- a-SiO2 with a surface OH coverage of 4.1 per nm², reaction O-H* + Si(nPr)Cl3 → O-Si(nPr)Cl2* + HCl (Si(nPr)Cl3 = trichloro(propyl)silane), 1.45 nm² slab cell, gas phase at 10 Pa: transition-state theory on r2SCAN+rVV10 (remark: this method missed its lab check on sticking probabilities; one patch of a glass that a learned potential made; the slab has a lower form) activation energy for reaction out of the adsorbed state from the Arrhenius equation at 250 °C 1.28 eV, log10 of the frequency factor for reaction of the adsorbed molecule in s⁻¹ at 250 °C 11.4, log10 of the first-order rate constant for reaction of the adsorbed species, in s⁻¹, at 250 °C -0.9, log10 kr (reverse reaction, kr in s⁻¹) at 250 °C -3.2, log10 of the reactive sticking coefficient at 250 °C -11.7